Simulation summary

bare TiN (100) substrate, surface Ti atom (bonded to 5 N, and to N of the adsorbate; 0.1 Å below the adsorbate-free surface's top heavy atom) beside intact adsorbed HNEtMe, coverage 0.86 per nm² | PBEsol ΔSCF on r²SCAN+rVV10 geometries (remark: its lab check passed, but had no case like this) | core-level Ti 2p3/2 binding-energy shift (relative to the substrate's own line): 0.13 eV